Simulation summary

La on the Hf sublattice at the (-111) twin boundary of monoclinic HfO2, substitution for Hf, distance to boundary plane 0.8 Å, q = -1, one solute atom every 1.32 nm²
functional: r²SCAN
remark: not checked against measurements; no finite-size charge correction; the two grains differ in potential
segregation energy E_seg (zero: solute substituting in bulk HfO2, negative: bound): -1.08 eV